Task: estimate the HSE06 (partly with r2SCAN force constants) + T-matrix and Boltzmann transport result for the H$_{\mathrm{As}}$ defect in ZB GaAs (charge -2, H relaxed off the site, like an interstitial beside a vacancy, no free-carrier scattering, 1e20 defects/cm³, 300 K, relaxation-time approximation) (remark: the same calculation in r2SCAN missed its lab check on dopants that give free carriers; the defect's scattering is probably a little low; may not be converged in the phonon mesh; from a small supercell, whose images affect the defect strongly; rough, as an atom is too loosely held to be harmonic).
Answer: upper cutoff frequency for 50% of the cumulative phonon thermal conductivity 2.5 THz and phonon mean free path ℓ at which the normalised accumulated κ is 50% 19 nm

Task: estimate the ωB97M-V/SMD//B3LYP-D4 with no outer waters result for the water-solvated cation C$_5$H$_{12}$NO$_2$S⁺ (singlet, protonated at amine N and carboxyl O; ligand, in any protonation state: L-methioninate).
Answer: q$_{IAO}$(most negative donor atom) -0.57 e and max q$_{IAO}$(H) 0.440 e